Simulation summary

r2SCAN predicts that Cu2GeS3 (Imm2) has a sunlight absorbed by an opaque piece of 71 %, a daylight through a 10 nm film of 58 %, a width of hyperbolic range of 0.00 eV and a mean interband ε2 from 800 to 2500 nm of 5.1.

r2SCAN gives half-Heusler LiInSn a sunlight absorbed by an opaque piece of 47 %, a daylight through a 10 nm film of 20 % and a mean interband ε2 from 800 to 2500 nm of 20.